{"compound": "Ga3Mg6Si2Ge", "space_group": "C2", "method": "DFT (r2SCAN)", "formation energy [eV atom⁻¹]": -0.15}
{"compound": "MgPb4SSe4", "space_group": "R3m", "method": "DFT (PBEsol)", "formation energy [eV atom⁻¹]": -0.48}
{"compound": "Al3Co2Fe4Si3", "space_group": "Imm2", "method": "TM", "remark": "doubtful: it includes the strain energy of another functional's geometry", "formation energy [eV atom⁻¹]": -0.62}
{"compound": "Ag2NaTlSe2", "space_group": "P-3m1", "method": "DFT (PBEsol)", "formation energy [eV atom⁻¹]": -0.38}
{"compound": "Ag3Ge", "space_group": "Pm-3m", "method": "rSCAN", "remark": "doubtful: it includes the strain energy of another functional's geometry", "formation energy [eV atom⁻¹]": 0.15}
{"compound": "VZr2C3", "space_group": "I4/mmm", "method": "MS0", "formation energy [eV atom⁻¹]": -0.57}
{"compound": "GaSnCsCl6", "space_group": "P312", "method": "PBEsol+D3(BJ)", "formation energy [eV atom⁻¹]": -1.41}
{"compound": "ThCa2Te4", "space_group": "Cmmm", "method": "SevenNet-0 (machine-learned potential)", "formation energy [eV atom⁻¹]": -1.48}
{"compound": "Sc4AsSb2Bi", "space_group": "P2/m", "method": "r²SCAN+rVV10", "remark": "doubtful: it includes the strain energy of another functional's geometry", "formation energy [eV atom⁻¹]": -1.15}
{"compound": "Pd6In3HfGa2", "space_group": "Cmmm", "method": "r²SCAN+SOC", "formation energy [eV atom⁻¹]": -0.62}
{"compound": "LaPt4Zn", "space_group": "F-43m", "method": "BLYP", "remark": "doubtful: it includes the strain energy of another functional's geometry", "formation energy [eV atom⁻¹]": -0.81}
{"compound": "GaZnCaSr", "space_group": "F-43m", "method": "hybrid DFT (HSE06)", "formation energy [eV atom⁻¹]": -0.28}